First-principles data

With GGA-PBEsol, we obtain for the band of the bend of OH bonded to Si (mixed with the Si-O stretch of OH bonded to Si; one mode per cell) at the reacting site before the step O-HfCl3* + H2Se → O-HfCl2(SeH)* + HCl (earlier: HfCl4 binds at O-H and loses Cl as HCl) on hydroxylated (101) face of α-cristobalite SiO₂ with 4.9 OH nm⁻² present as single silanols (lateral cell size 1.6 nm²) (remark: not checked against measurements) an absolute IR intensity A per cell (E-field perpendicular to the surface) of 50 km/mol.

With GGA-PBEsol, we obtain for the band of the antisymmetric Si-N stretch of N bonded to Hf and two Si (one mode per cell) at the reacting site after the step N-HfCl(NH2)2* + NH3 → N-Hf(NH2)3* + HCl (earlier: HfCl4 binds at N-H and loses Cl as HCl, then NH3 replaces the grafted group's Cl with NH2, releasing HCl (twice)) on β-Si3N4(0001) with 6.0 NH2 and 6.0 NH per nm² (1.5 nm² cell) (remark: not checked against measurements; the product may have lower forms; rough, from few k-points) an integrated IR absorption intensity per cell, summed over both in-plane polarisations of 870 km/mol.

Calculations on the band of the antisymmetric deformation of CH3 bonded to Si (2 modes per cell) at the reacting site after the step SiH3CH3(g) → SiH3* + CH3* (at the two atoms of one dimer (bare Si and bare Ge)) on (2×1) Si(001) with H termination everywhere else (lateral cell size 2.4 nm²) with GGA-PBEsol (remark: not checked against measurements; the product may have lower forms) yield an absolute IR intensity A per cell (E-field perpendicular to the surface) of 1.0 km/mol.

With rev-vdW-DF2, we obtain for the band of the Si-O stretch of OH bonded to Si (mixed with the bend of OH bonded to Si; motion of the slab's own bonds; the lower in wavenumber of 2 such; 3 modes per cell) at the reacting site before the step O-H* + SiMe3(NMe2) → O-SiMe3* + HNMe2 on Si₀.₅Ge₀.₅(100) surface with OH on the dimer Si and H on the dimer Ge, in a zigzag pattern along each row (lateral cell size 1.2 nm²) (remark: not checked against measurements; one random arrangement of the alloy) an absolute IR intensity A per cell (E-field perpendicular to the surface) of 200 km/mol.

Calculations on the band of the skeletal bend at Al bonded to four O (the lower in wavenumber of 2 such; 4 modes per cell) at the reacting site after the step O-AlMe(OiPr)* + H2O → O-Al(OH)(OiPr)* + CH4 (earlier: AlMe2(OiPr) monomer binds at O-H and loses Me as CH4) on amorphous InGaZnO₄ with 6.9 OH/nm² (lateral cell size 1.2 nm²) with GGA-PBEsol (remark: not checked against measurements; one small patch, and a learned potential made the glass; the product may have lower forms; rough, from few k-points) yield an integrated IR absorption intensity per cell, summed over both in-plane polarisations of 210 km/mol.

Calculations on the band of the antisymmetric C-H stretch of CH3 bonded to O (2 modes per cell) at the reacting site before the step OMe* → H2C=O* + H* (earlier: OMe is adsorbed alone) on clean Mo(110) (lateral cell size 1.1 nm²) with rev-vdW-DF2 (remark: not checked against measurements) yield an absolute IR intensity A per cell (E-field perpendicular to the surface) of 0.0 km/mol.

With GGA-PBEsol, we obtain for the band of the bend of OH bonded to Al and Hf (the lower in wavenumber of 2 such; one mode per cell) at the reacting site after the step O-H* + HfCl4 → O-HfCl3* + HCl on AlN(101̄0) surface with each top-layer Al capped by one OH and each top-layer N by one H (lateral cell size 0.9 nm²) (remark: not checked against measurements; the product may have lower forms; less sure, as it couples to atoms that were held; rough, from few k-points) an integrated IR absorption intensity per cell, summed over both in-plane polarisations of 75 km/mol.

Calculations on the band of the Pt-C stretch of CH3 bonded to Pt (2 modes per cell) at the reacting site after the step Pt(MeCp)Me3 → C9H15Pt* + H* (Pt(MeCp)Me3 dissociates at a C-H bond of the ring's methyl) on Ir(111) with fcc-site O at one-quarter-monolayer coverage in a (2×2) arrangement (lateral cell size 1.0 nm²) with GGA-PBEsol (remark: not checked against measurements; the product may have lower forms) yield an absolute IR intensity A per cell (E-field perpendicular to the surface) of 6.4 km/mol.